## SrLa2Hg3 [P4/mmm]
DFT (r2SCAN) results
remark: without LO-TO splitting
highest zone-center phonon frequency: 105 cm⁻¹

## CsCl-type MgSc
PET-OMAD-S (machine-learned potential) results
bulk modulus: 47 GPa

## CrPdNi4 [F-43m]
DFT (r2SCAN) results
remark: not the ground state
lowest optical phonon at the zone centre (negative if imaginary): 39.29 cm⁻¹

## Ga6AlAs7 [R3m]
DFT (r2SCAN) results
remark: without LO-TO splitting
highest zone-center phonon frequency: 379 cm⁻¹